Simulation summary

Task: estimate the DD-r²SCAN result for the point defect O$_{i}$ in InGaZnO$_{4}$ (P2/m) (with its cations ordered, net spin 0 μB at charge +2 and 1 μB at charge +1) (remark: one vibration describes it poorly; the carrier changes its orbital on the way; such barriers missed their lab check, and real ones can be far lower).
Answer: classical electron-capture energy barrier from the crossing of the configuration-coordinate curves, initial charge +2 0.22 eV and classical hole capture barrier at charge +1 from the configuration coordinate diagram 0.96 eV

Task: estimate the r2SCAN meta-GGA result for the point defect B$_{i}$ in monoclinic HfO$_{2}$ (P2$_{1}$/c) (net spin 1 μB at charge +2 and 0 μB at charge +1, in a metastable form at charge +2) (remark: one charge is never the lowest (negative U); such barriers missed their lab check, and real ones can be far lower).
Answer: classical electron-capture energy barrier from the crossing of the configuration-coordinate curves, initial charge +2 0.22 eV and Marcus barrier height for electron trapping at the defect with charge +2 0.15 eV

Q: What does DD-r²SCAN give for N on Ga's site in wurtzite GaN (P63mc) (net spin 1 μB at charge +1 and 0 μB at charge 0) (remark: such barriers missed their lab check, and real ones can be far lower)?
A: The classical electron-capture energy barrier from the crossing of the configuration-coordinate curves, initial charge +1 is 0.58 eV, the Marcus barrier height for electron trapping at the defect with charge +1 is 0.31 eV and the Marcus barrier height for hole trapping at the defect with charge 0 is 0.72 eV.

Q: What does DD-r²SCAN give for Li$_{i}$–Zn$_{Si}$ in Si (net spin 1 μB at charge 0 and 0 μB at charge -1) (remark: from an extrapolated curve; such barriers missed their lab check, and real ones can be far lower)?
A: The classical electron-capture energy barrier from the crossing of the configuration-coordinate curves, initial charge 0 is 0.92 eV, the Marcus barrier height for electron trapping at the defect with charge 0 is 1.95 eV and the Marcus barrier height for hole trapping at the defect with charge -1 is 0.06 eV.

Q: What does DD-r²SCAN give for the point defect Nb$_{Si}$ in β-Si$_{3}$N$_{4}$ (net spin 1 μB at charge -2 and 0 μB at charge -3) (remark: one charge is never the lowest (negative U); one vibration describes it poorly; such barriers missed their lab check, and real ones can be far lower)?
A: The classical electron-capture energy barrier from the crossing of the configuration-coordinate curves, initial charge -2 is 0.33 eV.

Q: What does HSE06 hybrid DFT give for the point defect Li$_{i}$ in α-quartz SiO$_{2}$ (P3$_{2}$21) (net spin 1 μB at charge 0 and 0 μB at charge -1) (remark: one charge is never the lowest (negative U); one vibration describes it poorly; such barriers missed their lab check, and real ones can be far lower)?
A: The classical electron-capture energy barrier from the crossing of the configuration-coordinate curves, initial charge 0 is 0.40 eV, the Marcus barrier height for electron trapping at the defect with charge 0 is 0.04 eV and the Marcus barrier height for hole trapping at the defect with charge -1 is 1.46 eV.

Q: What does HISS give for the point defect Be$_{C}$ in 4H-SiC (P6$_{3}$mc) (on the quasi-cubic site of C, net spin 0 μB at charge +2 and 1 μB at charge +1, in a metastable form at charge +1) (remark: it has rearranged away from the named sites; one charge is never the lowest (negative U); from an extrapolated curve; such barriers missed their lab check, and real ones can be far lower)?
A: The classical electron-capture energy barrier from the crossing of the configuration-coordinate curves, initial charge +2 is 1.31 eV.